DFT results

rev-vdW-DF2//r2SCAN+rVV10 gives the reaction Ti(HCOO)* + HCOOH(g) → Ti(HCOO)2* + H* (on O) at a top Ti atom (originally bonded to 5 O) on bare rutile TiO2(110) (1.15 nm² cell) (remark: not checked against measurements; a state may be metastable; sensitive to the slab's thickness) a reaction energy of the ligand's uptake of -0.63 eV.

RPBE//rev-vdW-DF2 gives the dissociation step *Ti(CH3)2 → *Ti(CH3) + *CH3 on the (100) facet of TiN terminated by both N and Ti (remark: this method puts whole depositions too far uphill) a reaction energy (each species adsorbed separately) of 1.23 eV.

transition-state theory on rev-vdW-DF2//r2SCAN+rVV10 gives the reaction [C2H3O2]* + Hf(MeCp)2Me(OMe) → Me* + [C2H3O2]Hf(MeCp)2(OMe) (Hf(MeCp)2Me(OMe) = methoxo(methyl)bis(methylcyclopentadienyl)hafnium) at a full inhibitor layer of acetic acid (bound by AcOH + NH2* → C2H3O2* + NH3; 4.3 per nm²), less one molecule per cell, on a-Si3N4 with 4.3 NH2/nm² and 4.3 NH/nm² (supercell area 1.16 nm², p_gas = 10 Pa) (remark: not checked against measurements; an unconfirmed saddle; its edge-sharing tetrahedra may be unusually reactive; one patch of a glass that a learned potential made; the slab has a lower form; with estimated vibrations) a log10 of the rate constant of the reaction from the adsorbed state in s⁻¹ (250 °C) of -11.8.

HSE06 (relaxed in HSE06) + transition-state theory with r2SCAN prefactors gives H interstitial in amorphous Ga-Zn-O (Ga:Zn = 2:1) (168-atom model no. 4) (remark: a learned potential made the glass; the activation energy is too high, to judge by measurements) a log10 of the defect's diffusivity in cm²/s (charge +1, at 100 °C) of -19.6, a log10 of the defect's diffusivity in cm²/s (charge +1, at 200 °C) of -15.5, a log10 of the defect's diffusivity in cm²/s (charge +1, at 300 °C) of -12.9 and a log10 of the defect's diffusivity in cm²/s (charge +1, at 400 °C) of -11.1.

B3LYP-D4/C-PCM gives the TS2 structure on the In–As cleavage pathway of In(OH)2(H2O)-AsH2 (a molecular model of InAs) reacting with HBr in water (3 further explicit waters, etchant at 1 mol/L, its parts already together, a path on which the metal first binds the new group; at this point: 3 H transfers) a In-As distance (bond to the leaving group) of 2.599 Å and a magnitude of the imaginary frequency of 937 cm-1.

r2SCAN with HSE06 band edges gives H on P's site in zinc-blende GaP [F-43m] (remark: such peaks were too low in GaN) an emission peak if radiative (electron capture at charge +2) of 1.06 eV.

rev-vdW-DF2 predicts that SiH2CH3(ads) on Cu(111) (remark: this method missed its lab check) has a formation energy (against CH4(g), SiH4(g) and H2(g)) of -0.35 eV.

r2SCAN+rVV10 predicts that ZnO with 33.3% cation-site Mg doping in the layered-hexagonal (h-BN-type) phase, layers held planar (on a wurtzite-phase (0001) template at +1% epitaxial strain, single quasirandom Zn32Mg16O48 supercell) (remark: not checked against measurements) has an energy relative to the wurtzite film of 146.3 meV per formula unit.

optB88-vdW//rev-vdW-DF2 predicts that the reaction of adsorbed cyclo[C(CH)CHCHCHCH] with adsorbed O to adsorbed cyclo[C(C)CHCHCHCH] and OH on Rh(211) (remark: not checked against measurements) has a reaction energy (each species adsorbed separately) of -0.52 eV.

B3LYP-D4/C-PCM with 12 explicit outer waters predicts that [Sb(HO2)3(OH)3]⁻(aq) (octahedral, singlet, ligand bound by 3 O, protonated at O ×3; ligand, in any protonation state: peroxide) has a mean bond length from Sb to the ligand's O of 2.076 Å, a mean bond length from Sb to hydroxide of 1.999 Å, a number of hydrogen bonds donated to the outer waters of 5 and a number of hydrogen bonds accepted from the outer waters of 9.

HSE06 predicts that extra O atom at an interstitial site near the amorphous HfO2/amorphous In3GaZn2O8 interface (inside the amorphous HfO2 film, 2.8 Å off interface 1, +2 state bonded to 3 hafnium and 1 oxygen, -2 state bonded to 3 hafnium) (remark: one site in one model; the defect moves or rebonds away from this site; this method missed its lab check) has an isotropic O-17 hyperfine coupling of the atom with the most spin (charge state -1) of -53.3 MHz.

r2SCAN on r2SCAN+rVV10 geometries gives reacted Si(nPr)Cl3 (split into C3H7Si (on W) and 3 × Cl (on W)) on bare W(110) (coverage 0.88 per nm²) (remark: other products may be lower) a work function with the adsorbate of 4.19 eV.

PBEsol ΔSCF on r2SCAN+rVV10 geometries predicts that a Cl atom (in AlClHO; bonded to Al) of the adsorbed product of the step O-AlCl2* + H2O → O-AlCl(OH)* + HCl (earlier: AlCl3 monomer binds at O-H and loses Cl as HCl) on amorphous InGaZnO4 with 6.9 OH groups/nm² (coverage 0.86 × 10¹⁴ cm⁻²) (remark: its lab check passed, but had no case like this; one small patch, and a learned potential made the glass; the surface is metastable, as it has a lower form; the product may have lower forms) has a core-level Cl 2p3/2 binding energy (from the vacuum level of the adsorbate-free surface, calibrated to one measured line) of 203.55 eV.

scalar-relativistic Hartree-Fock gives an isolated pair of neutral Na and Rh atoms (lowest electronic state found, classical scattering by the repulsive part of the potential, by centre-of-mass energy) (remark: not checked against measurements) a momentum-transfer cross section (at 100 eV) of 3.41 Å², a momentum-transfer cross section (at 300 eV) of 2.00 Å², a momentum-transfer cross section (at 1000 eV) of 0.984 Å² and a momentum-transfer cross section (at 3000 eV) of 0.467 Å².

ωB97M-V//PBE0-D3(BJ) gives the gas-phase reaction Sn(SH)4 → Sn(SH)3 + SH (remark: not checked against measurements) a bond dissociation enthalpy at 298 K of 283.6 kJ/mol, a Gibbs energy of reaction at 298 K and 1 bar of 237 kJ/mol, a Gibbs energy of reaction at 500 K and 1 bar of 205 kJ/mol and a Gibbs energy of reaction at 700 K and 1 bar of 173 kJ/mol.

HSE06 gives Yb-doped polar orthorhombic HfO2 (Pca2₁) with Yb on 6.25% of cation sites and charge-compensating vacancies on 1.56% of O sites (zero pressure, one Hf30Yb2O63 SQS) a mean static permittivity (at fixed strain) of 20.7, a static permittivity along the long axis a (at fixed strain) of 18.3, a static permittivity along b (at fixed strain) of 22.0 and a static permittivity along the polar axis c (at fixed strain) of 21.9.

PBEsol predicts that rutile GeO2 [P42/mnm] has a distance from O to Ge (the 2 nearest Ge) of 1.90 Å, a stretching force constant between O and Ge (the 2 nearest Ge) of 8.0 eV/Å², a distance from O to Ge (the 3rd nearest Ge) of 1.93 Å, a stretching force constant between O and Ge (the 3rd nearest Ge) of 5.4 eV/Å², a distance from O to O (the nearest O) of 2.44 Å and a stretching force constant between O and O (the nearest O) of 6.6 eV/Å².

LAK on r2SCAN+rVV10 geometries predicts that 2H-MoS2:Br (P63/mmc, 6.25% S-site substitution, [Br] = 2.3×10²¹ cm⁻³) (ordered uncharged dopants in a bulk layered crystal, r2SCAN+rVV10-optimized lattice of the undoped material, spin-orbit effects ignored) (remark: not checked against measurements; its carriers are neither clearly free nor bound) has a shift of the valence band edge on doping (aligned at the host's cores) of -0.049 eV, a spectral weight kept by the valence band edge of 96 %, a share of the valence band edge on Br of 0.4 % and a spin splitting of the valence band edge (minority minus majority) of 0.082 eV.

ωB97M-V//ωB97X-D3(BJ) predicts that the gas-phase dissociation PtMe2⁻ → PtMe + CH3⁻ (remark: not checked against measurements; includes a large, rough spin-orbit shift) has a dissociation energy at 0 K of 3.43 eV.

PBEsol on r2SCAN+rVV10 geometries predicts that a short-circuited CoAl/BaTiO3/CoAl (001) heterostructure with Co-terminated CoAl and with BaTiO3 in the tetragonal P4mm phase (16 cation planes thick, ending in TiO2 below and BaO above, CsCl-type CoAl strained to fit the film, abrupt single-domain model, polarized away from the top interface) (remark: not checked against measurements; sensitive to spin; carriers spilled into the film in r2SCAN+rVV10, so barriers and fields reflect a pinned band edge, not the interface) has an out-of-plane electric field in the film (negative if it opposes the polarization) of -1.8 MV/cm.

HSE06 gives an O vacancy with added H near the interface of SiO2 on the polar faces of GaN (GaN(0001)/a-SiO2, Ga face, interface 1, distance 0.7 Å into a-SiO2) (remark: one site in one model; the passivant doesn't stay bonded at the defect) a net spin moment (charge state +3) of 0.00 μB, a length of the H atom's shortest bond, to O (charge state +3) of 0.970 Å and an intrinsic atomic orbital (IAO) charge of the H atom (charge state +3) of 0.42 e.

r2SCAN+rVV10//rev-vdW-DF2 predicts that AlCl4 adsorbed on RhAl(110) exposing both Al and Rh atoms (remark: the same calculation in rev-vdW-DF2 missed its lab check; some starts fell apart, so it may be short-lived) has a formation energy (against Al(s), HCl(g) and H2(g)) of -6.26 eV.

B2GP-PLYP-D3(BJ)//ωB97X-D3(BJ) predicts that the gas-phase dissociation V(OiPr)2 → V(OiPr) + OiPr (remark: not checked against measurements) has a bond dissociation energy at 0 K of 5.03 eV.

r2SCAN gives the point defect N(i) in 4H-SiC [#186] (N↑ − N↓ equivalent to 1 μB at q = 0 and 0 μB at q = -1, higher-lying local minimum at q = -1) (remark: such values missed their lab check) an emission width at 0 K (hole capture at charge -1) of 0.49 eV.

RPBE-D3//r2SCAN+rVV10 gives Ge(100)-(2×1) with one Cl on each dimer atom and adsorbed CO2 (associative (non-dissociative) adsorption at 0.78 nm⁻²) (remark: not checked against measurements) an adsorption energy (negative if bound) of -0.11 eV.

LC-ωPBE-D3(BJ)/SMD//B3LYP-D4 gives the aqueous oxidation of the Si-Si bond of SiH-Si under the dimer of a nine-atom cage cut from Si(100) and capped with H (a cluster model of silicon) by H2O2 (3 additional explicit water molecules, 1 M etchant, stepwise oxidation) (remark: this method missed its lab check; in ωB97M-V/SMD it lies below a neighboring minimum, so is no barrier from that side) a Gibbs energy of the first transition state relative to the separated reactants (Si-O forms and 2 H transfers, 25 °C) of 101.4 kJ/mol.

rev-vdW-DF2 predicts that Al(Me-amd)Cl2 adsorbed on Al-terminated θ-CuAl2(001) (Me-amd: N,N'-dimethylacetamidinate) has a shortest bond from adsorbate Al to surface Al of 2.79 Å, a shortest bond from adsorbate N to surface Al of 1.92 Å, a shortest bond from adsorbate C to surface Al of 2.17 Å, a shortest bond from adsorbate Cl to surface Al of 2.30 Å, a longest Al-N bond length within the adsorbate of 2.02 Å and a longest C-N bond length within the adsorbate of 1.54 Å.

HSE06-D3(BJ)//r2SCAN+rVV10 predicts that the reaction O-H* + SiHCl3 → O-SiCl3* + H2 on model SiOCH: methylated a-SiO2, 2.8 Si-CH3 nm⁻², 1.4 OH nm⁻² (surface cell area 1.45 nm²) (remark: r2SCAN+rVV10 missed its lab check on barriers; one patch of a glass that a learned potential made; the slab may have a lower form) has an activation barrier (from the adsorbed state) of 1.69 eV and a transition-state energy (relative to the separated reactants) of 1.06 eV.

B3LYP-D4/C-PCM with no outer waters gives the [Ba(HO2)(OH)(H2O)6] species in an aqueous medium (distorted dodecahedral, singlet, ligand bound by 1 O, protonated at O; ligand, in any protonation state: peroxide) a bond length from Ba to the ligand's O of 2.804 Å, a bond length from Ba to hydroxide of 2.619 Å, a shortest bond length from Ba to water of 2.801 Å and a longest bond length from Ba to water of 3.006 Å.

ωB97M-V//PBE0-D3(BJ) gives the gas-phase reaction InCl2(dmae) → InCl2 + dmae (dmae: 2-dimethylaminoethoxo) (remark: not checked against measurements) a bond dissociation enthalpy at 298 K of 391.3 kJ/mol, a Gibbs energy of reaction at 298 K and 1 bar of 330 kJ/mol, a Gibbs energy of reaction at 500 K and 1 bar of 287 kJ/mol and a Gibbs energy of reaction at 700 K and 1 bar of 244 kJ/mol.

transition-state theory on optB88-vdW//r2SCAN+rVV10 predicts that the reaction Ru(EtCp)2 → C14H17Ru* + H* (by C-H scission; Ru(EtCp)2 = bis(ethylcyclopentadienyl)ruthenium) at a full inhibitor layer of aniline (bound by aniline → C6H6N* + ½ H2; 2.6 per nm²) on Mo (110), bare (supercell area 1.54 nm², p_gas = 10 Pa) (remark: not checked against measurements; a product has no bond to the surface, and might desorb; an unconfirmed saddle; assumes that the H is carried off; other bonds change too; with estimated vibrations) has a log10 of the net rate per site in s⁻¹, ignoring competing reactions (150 °C) of -19.0, a log10 of the net rate per site in s⁻¹, ignoring competing reactions (250 °C) of -15.7 and a log10 of the net rate per site in s⁻¹, ignoring competing reactions (350 °C) of -13.4.

ωB97M-V/SMD//B3LYP-D4 gives the aqueous cleavage of the Si-N bond of Si(NH2)3-NHSiH3 (a cluster model of silicon nitride) by water (helped by NH4⁺) (with 3 extra explicit water molecules and 1 M etchant, via an associative route) (remark: this method missed its lab check) an electronic energy of the third intermediate relative to the separated reactants (adduct) of -88.5 kJ/mol, an electronic energy of the fourth transition state relative to the separated reactants (H transfer) of -42.4 kJ/mol, an electronic energy of the fourth intermediate relative to the separated reactants (adduct) of -53.1 kJ/mol, an electronic energy of the fifth transition state relative to the separated reactants (H transfer) of -37.9 kJ/mol, an electronic energy of the fifth intermediate relative to the separated reactants (adduct) of -64.0 kJ/mol and an electronic energy of the sixth transition state relative to the separated reactants (Si-N breaks) of -48.1 kJ/mol.